HgAsP in P41212, (111) surface by DFT (r2SCAN) (remark: may be polar) => surface energy 0.46 J/m2
(11-1) B4Co4CuFeNi2 surface in Pm, monoclinic by DFT (r2SCAN) => surface energy 2.53 J/m2